[V(C₂H₆O₇P₂)(H₂O)₄]⁺(aq), octahedral, triplet, ligand bound by 2 phosphoryl O, protonated at alcohol O and phosphoryl O ×2; ligand, in any protonation state: 1-hydroxyethane-1,1-diphosphonate
functional: B3LYP-D4/C-PCM with no outer waters
shortest bond length from V to the ligand's phosphoryl O: 1.948 Å
longest bond length from V to the ligand's phosphoryl O: 1.971 Å
shortest bond length from V to water: 2.048 Å
longest bond length from V to water: 2.066 Å